{"compound": "rutile (titania)", "system": "Os incorporated on the Ti sublattice (Os_Ti), charge +1, spin 3/2, about D2h symmetry, nucleus: O with 3 Ti at 1.89 to 2.01 Å, 4.61 Å from the atom with the most spin, mean of 4 alike", "method": "PBEsol on HSE06 geometries", "¹⁷O A_iso [MHz]": -0.32, "¹⁷O anisotropic HFCC A_aniso (A∥ = A_iso + 2A_aniso) [MHz]": -0.22, "Voronoi spin population of the atom [electrons]": 0.003}
{"compound": "bare α-Al2O3(0001) slab", "system": "band of the antisymmetric deformation of CH3 bonded to N (mixed with the umbrella of CH3 bonded to N; 8 modes per cell) at the reacting site after the step SiMe2(NMe2)2 → SiMe2(NMe2)* + NMe2*, lateral cell size 1.4 nm²", "method": "r2SCAN+rVV10", "remark": "such values missed their lab check in r2SCAN+rVV10; other bonds also changed, which the equation doesn't show; the product may have lower forms", "harmonic vibrational frequency (intensity-weighted average) [cm⁻¹]": 1488, "harmonic freq. (deuterated, H → D) [cm⁻¹]": 1073}
{"compound": "amorphous In-Ga-Zn-O (In:Ga:Zn = 10:1:1)", "system": "In atom (bonded to 5 O; 2.62 Å from the defect) at interstitial H (charge -1; as H on metal; nearest metals In at 1.8 Å, In at 2.6 Å, In at 2.9 Å, In at 3.0 Å and In at 3.1 Å)", "method": "r2SCAN", "remark": "not checked against measurements; a learned potential made the glass; the structure isn't a minimum in HSE06; usually not the lowest form at this charge; without the cell's charged background, about 0.2 eV higher per unit of positive charge; with the core hole its sign may differ", "initial-state In 1s core-level shift (CLS) from the mean In binding energy in the defect-free film [eV]": -0.15, "initial-state ΔBE(In 1s) vs. the same atom without the defect [eV]": 0.15}
{"compound": "one B atom on free-standing monolayer h-BN with a 21.8° tilt boundary of pentagons and heptagons, with B-B bonds", "system": "the relaxed defect's two sides differ, and one is called the upper, where it lands from below", "method": "rev-vdW-DF2 on r2SCAN+rVV10 geometries", "remark": "bonds of the sheet break open", "total spin magnetic moment [μB]": 1}
{"compound": "monoclinic ZrO2", "space_group": "P21/c", "system": "Al on Zr's site next to N on O's site, charge +3, spin 1/2, on the O site with 3 Zr at a mean 2.09 Å, about C1 symmetry, nucleus: Al with 4 O at 1.81 to 1.89 Å and 1 N at 1.92 Å, part of the defect, 1.92 Å from the atom with the most spin", "method": "r2SCAN on HSE06 geometries", "remark": "the isotropic part lacks core polarization", "a_iso(²⁷Al) [MHz]": 16.0, "axial part b of the aluminum-27 hyperfine interaction (A∥ = A_iso + 2b) [MHz]": 3.71}
{"compound": "cubic gallium antimonide", "system": "O incorporated on the Sb sublattice (O_Sb), charge +1, C3v symmetry, local vibrational mode: the 2nd highest of 3", "method": "PBEsol at r2SCAN's lattice", "harmonic mode frequency ω (64-site supercell, Brillouin zone sampled at one point) [cm⁻¹]": 252}
{"compound": "polar orthorhombic (Pca21) ZrO2 with Al on 6.25% of the cation sites and compensating vacancies on 1.56% of the O sites, with the dopants filling adjacent cation planes in turn, normal to the polar phase's c axis", "system": "stress-free, Zr30Al2O63 cell, uniform polarization reversal through the tetragonal structure", "method": "HSE06 on r2SCAN+rVV10 geometries", "remark": "not checked against measurements; the reversed state isn't stable", "barrier toward the tetragonal phase [meV per formula unit]": 26.5}
{"compound": "beta-silicon nitride", "space_group": "P6_3/m", "system": "Ta incorporated on the Si sublattice (Ta_Si), charge -1, atom: N with 2 Si at 1.68 to 1.70 Å and 1 Ta at 1.99 Å, 2.0 Å from the defect", "method": "PBEsol ΔSCF on r2SCAN geometries", "remark": "such values missed their lab check; the ground state's spin is unsure", "N 1s core-level shift relative to the same site in the perfect crystal [eV]": -1.03, "N 1s XPS chemical shift vs. the mean of all nitrogen sites in the defect-free crystal [eV]": -1.32}
{"compound": "rutile TiO2 with 1 Sc for Ti and 1 Sb for Ti in 16 formula units", "system": "lowest arrangement found, stress-free, space group Fmm2", "method": "r2SCAN+rVV10", "remark": "not checked against measurements; its symmetry isn't settled", "greatest distance of any O atom from its ideal site [Å]": 0.12}
{"compound": "SnF4 (001)", "system": "reaction Sn(NMe2)2* + F* + Ga(NMe2)3(g) → Sn(NMe2)3* + GaF(NMe2)2(g) at a top Sn atom (originally bonded to 6 F), lateral cell area of 1.65 nm²", "method": "HSE06-D3(BJ)//r2SCAN+rVV10", "remark": "not checked against measurements; a state may be metastable", "reaction energy ΔE for taking up the ligand [eV]": 0.27}
{"compound": "(111) face of bare iridium", "system": "ordered monolayer of the thiol C10H5F17S (R-SH → RS* + ½ H2, R = 1H,1H,2H,2H-perfluorodecyl), 1-molecule cell, 2.24 molecules/nm²", "method": "rev-vdW-DF2", "remark": "this kind of calculation missed its lab check", "ML thickness (top atom of uncoated substrate to top atom of film, leaving out H) [Å]": 10.0}
{"compound": "Hf-site Au in amorphous Hf41Si11N48", "system": "averaged over sites", "method": "PBEsol on r2SCAN geometries", "remark": "not checked against measurements; a learned potential made the glass", "site-substitution energy against elemental bulk Au and Hf [eV]": 3.76}